{"formula": "NbSi2", "sg": "P6222", "case": "Mn migration by the vacancy mechanism, on Nb's site, paired with a vacancy of Nb", "xc": "r2SCAN", "manganese Bader net charge in the minimum-energy state [e]": 0.36, "local magnetic moment on Mn in the most stable configuration [Bohr magnetons]": 2.18, "relaxation volume Ω_rel of the lowest-energy state [Å3]": -11.7, "shortest Mn–Si interatomic distance in the most stable configuration [Å]": 2.53, "shortest Mn–Nb interatomic distance in the most stable configuration [Å]": 3.21}
{"formula": "vanadium(III) nitride", "sg": "P-6m2, #187", "case": "vacancy-assisted Mn migration, on V's site, paired with a vacancy of V", "xc": "r2SCAN", "net Bader charge of the Mn atom in the transition state [e]": 1.21, "Mn magnetic moment at the saddle point [Bohr magnetons]": 2.59, "defect relaxation volume in the saddle-point configuration [Å3]": 1.2, "nearest manganese-nitrogen distance at the transition state [Å]": 2.03, "nearest manganese-vanadium distance at the transition state [Å]": 2.63}
{"formula": "Nb4N3", "sg": "I4/mmm, #139", "case": "vacancy-assisted Mn migration, on Nb's site, paired with a vacancy of Nb", "xc": "r2SCAN", "net Bader charge of the Mn atom in the transition state [e]": 0.83, "Mn magnetic moment at the saddle point [Bohr magnetons]": 3.39, "defect relaxation volume in the saddle-point configuration [Å3]": -5.0, "nearest manganese-nitrogen distance at the transition state [Å]": 2.05}